Computed values

We ran r²SCAN on tetragonal AgCu$_{2}$GaTe$_{4}$ (silver copper gallium telluride) in I$\bar{4}$2m ((001) in-plane biaxial strain of -1%) and found that its theoretical band gap is 0.0 eV. When Ti2S3Se in C2/m is calculated with rev-vdW-DF2, the theoretical band gap is 0.0 eV. We ran M06-SX on monoclinic Mg$_{2}$SnZnO$_{4}$ (magnesium tin zinc oxide) in P2/m (at 8 GPa) and found that its theoretical band gap is 1.1 eV. When chlorothiazide (C$_{7}$H$_{6}$ClN$_{3}$O$_{4}$S$_{2}$) in P1 is calculated with DSH, the theoretical band gap is 6.2 eV. When triclinic C$_{5}$H$_{13}$N$_{3}$O$_{3}$ in P$\bar{1}$ ((001) in-plane biaxial strain of -1%) is calculated with HSE06+D3(BJ), the theoretical band gap is 5.8 eV. We ran HSE on trigonal Be$_{3}$S$_{4}$Te$_{2}$Zn$_{3}$ in P3m1 ((0001) biaxial strain, ε$_{∥}$ = +1.5%, ε$_{⊥}$ = 0) and found that its theoretical band gap is 2.3 eV. When hexagonal LuAgO$_{2}$ (lutetium silver oxide) in P6$_{3}$/mmc is calculated with BEEF-vdW, the theoretical band gap is 2.2 eV. When NaCl-type InP (+0.8% [110] uniaxial strain) is calculated with HSE03, the theoretical band gap is 0.0 eV. As measured, InP (phase not stated) has a band gap of 1.35 eV (p-type layer). When hexagonal Hf$_{6}$CuTe$_{2}$ (hafnium copper telluride) in P$\bar{6}$2m is calculated with r²SCAN, the theoretical band gap is 0.0 eV. We ran HSE06+D3 on C4H9N in P21/c and found that its theoretical band gap is 5.6 eV. When tetragonal intermetallic Ta$_{3}$Ni$_{4}$ in I4/mmm (-1% [100] uniaxial strain) is calculated with LDA, the theoretical band gap is 0.0 eV. We ran PBEsol+SOC on tetragonal intermetallic CoNiCu in P4/nmm and found that its theoretical band gap is 0.0 eV. We ran HSE06+D3(BJ) on Hf2ZrS5Se in P3m1 and found that its theoretical band gap is 1.2 eV. We ran HSE on cubic quadruple perovskite LaMn$_{7}$O$_{12}$ and found that its theoretical band gap is 0.0 eV. When CuPt-type In$_{0.5}$Ga$_{0.5}$As is calculated with HSE, the theoretical band gap is 0.5 eV. When In0.5Ga0.5As (alloy) is measured, the band gap is 0.8 eV (polycrystal, 100 K, direct, n = 5e16 to 2.5e18 cm-3, photoconductivity). We ran r²SCAN on orthorhombic intermetallic Nb$_{6}$Mo$_{5}$Pt in Immm and found that its theoretical band gap is 0.0 eV. When tetragonal AgAuCdS$_{4}$Si in I$\bar{4}$ is calculated with AM05, the theoretical band gap is 0.6 eV. We ran HSE on Ba3InO in Pm-3m and found that its theoretical band gap is 0.0 eV. We ran AM05+SOC on monoclinic intermetallic Fe$_{3}$CoPt$_{2}$ in C2/m and found that its theoretical band gap is 0.0 eV. We ran HSE on monoclinic Ge$_{7}$PbSeTe$_{7}$ in Cm and found that its theoretical band gap is 0.7 eV. When tetragonal Gd$_{3}$Si$_{2}$ (gadolinium silicide) in P4/mbm is calculated with GGA-PBEsol, the theoretical band gap is 0.0 eV. When orthorhombic LaN$_{2}$OTa in Fmmm (+3% uniaxial deformation along [100], cell otherwise fixed) is calculated with r²SCAN, the theoretical band gap is 0.9 eV. Experimentally, unstrained LaN2OTa (perovskite) has an optical gap of 2.0 eV (powder, 298 K, diffuse reflectance onset). We ran HSE on monoclinic BrCa$_{2}$N$_{2}$ in C2/c and found that its theoretical band gap is 0.0 eV. When trigonal Pt$_{2}$S$_{2}$Se$_{4}$Sn in P3m1 (+2.4% [1$\bar{1}$00] uniaxial strain) is calculated with vdW-DF, the theoretical band gap is 0.0 eV.